First-principles data

With HISS, we obtain for a (V_N + 2H) defect near the interface of Si3N4 on the polar surfaces of GaN (1.5 Å into amorphous Si3N4 from interface 1 (Ga face, (0001), of GaN)) (remark: one site in one model; shallow levels aren't counted; the passivant doesn't stay bonded at the defect; the defect moves or rebonds away from this site) an energetically favoured charge state with E_F at the top of the GaN valence band of 3 e and a stable charge state at the CBM of GaN of -1 e.